DFT results

## tetragonal Mg(BC₄N₄)₂·2H₂O (space group I4̄2d)
r2SCAN+rVV10 results
electron band mass: 6.60 m0

## tetragonal GaCo₄Mn₁₅ (space group P4/mmm)
r2SCAN results
plasma energy ħω_p: 3.24 eV
Fermi-surface rms average of v_F: 2.68 ×10⁵ m/s
electrical resistivity times electron MFP: 13.9 ×10⁻¹⁶ Ω m²
lowest Drude plasma frequency: 2.46 eV
largest principal plasma frequency: 3.56 eV
resistivity–mean free path product along the best axis: 11.5 ×10⁻¹⁶ Ω m²

## rhombohedral WMnLi₂O₆ (space group R3)
HSE06 results
calculated energy gap: 2.71 eV

## triclinic GaNi₈P₂ (space group P1̄)
r2SCAN results
spectral width of the hyperbolic regime: 0.00 eV
average interband contribution to Im(ε) in the 800–2500 nm range: 43

## cubic PuPtRa₂O₆ (space group Fm3̄m)
r2SCAN results
electron band mass: 14.00 m0

## hexagonal CuPdBa₂P₂ (space group P6̄m2)
r2SCAN results
modulus of elasticity in shear: 36.3 GPa
Young's modulus (Y): 92.4 GPa
Poisson's ratio σ: 0.27
calculated density: 5.86 g/cm3
bulk modulus B: 67.7 GPa
universal anisotropy index A^U: 0.07

## monoclinic V₃ZrO₉ (space group Cc)
r2SCAN+U results
T_Curie: 4.6 K
T_MF: 7.9 K
Curie-Weiss temperature θ_CW: 7.9 K
magnon band width: 7.7 meV
spin-wave stiffness: 15 meV Å²
micromagnetic exchange stiffness: 0.03 pJ/m

## triclinic FeY₆Br₁₀ (space group P1̄)
r2SCAN+rVV10 results
heat of formation: -1.73 eV per atom